[HSE] beta-Ga2O3, Ga vacancy (V_Ga), charge +1, spin 1, on the Ga site with 4 O at a mean 1.84 Å, about C1 symmetry, nucleus: O with 1 O at 1.31 Å and 1 Ga at 2.17 Å, 6.62 Å from the atom with the most spin (remark: a lower, rearranged state exists; the state is in doubt): PAW-sphere p spin population of the atom = 0.481 electrons
[HSE] baddeleyite (O2Zr), Al substitutional on Zr next to a Ta substitutional on Zr (Al_Zr–Ta_Zr), charge +1, spin 1/2, about C1 symmetry, nucleus: O with 1 Al at 2.07 Å and 2 Zr at 2.31 to 2.36 Å, with the most spin (remark: a lower, rearranged state exists): PAW-sphere p spin population of the atom = 0.701 electrons
[HSE] 2H-AlN, Ge substitutional on Al next to a Zr substitutional on Al (Ge_Al–Zr_Al), charge -1, spin 1/2, about Cs symmetry, nucleus: N with 3 Al at 1.88 to 1.90 Å and 1 Ge at 1.98 Å, 4.09 Å from the atom with the most spin, mean of 2 alike: PAW-sphere p spin population of the atom = 0.012 electrons
[HSE] α-quartz O2Si, Tc substitutional on Si (Tc_Si), charge -1, spin 2, about C2 symmetry, nucleus: O with 1 Si at 1.57 Å and 1 Tc at 1.93 Å, 1.93 Å from the atom with the most spin, mean of 2 alike: PAW-sphere p spin population of the atom = 0.070 electrons
[HSE] α-Al2O3 (R-3c), Hf on Al's site next to interstitial O, charge 0, spin 1/2, about C1 symmetry, nucleus: O with 2 O at 1.88 to 2.12 Å, 2 Al at 1.89 to 1.91 Å and 1 Hf at 2.08 Å, part of the defect, 1.88 Å from the atom with the most spin (remark: this charge is never the stable one): PAW-sphere p spin population of the atom = 0.348 electrons
[HSE] m-HfO2, F substitutional on O next to a Sr substitutional on Hf (F_O–Sr_Hf), charge 0, spin 1/2, on the O site with 3 Hf at a mean 2.08 Å, about C1 symmetry, nucleus: O with 1 O at 2.09 Å and 4 Hf at 2.19 to 2.43 Å, 2.09 Å from the atom with the most spin (remark: this charge is never the stable one): PAW-sphere p spin population of the atom = 0.348 electrons
[HSE] HfZrO4 (Pc), Mg on Hf's site next to Ta on Hf's site, polar orthorhombic phase, Hf and Zr in alternate (001) planes, charge 0, spin 1/2, about C1 symmetry, nucleus: O with 2 Zr at 2.05 to 2.13 Å and 1 Hf at 2.15 Å, 2.8 Å from the atom with the most spin: PAW-sphere p spin population of the atom = 0.019 electrons
[HSE] hexagonal GaN, Ge substitutional on Ga next to a Mn substitutional on Ga (Ge_Ga–Mn_Ga), charge +1, spin 2, about C1 symmetry, nucleus: N with 1 Mn at 1.92 Å and 3 Ga at 1.97 Å, 1.92 Å from the atom with the most spin: PAW-sphere p spin population of the atom = -0.084 electrons
[HSE] BN (F-43m), C on B's site next to S on N's site, charge +1, spin 1/2, about C3v symmetry, nucleus: N with 4 B at 1.54 to 1.56 Å, 3.68 Å from the atom with the most spin, mean of 3 alike: PAW-sphere p spin population of the atom = 0.003 electrons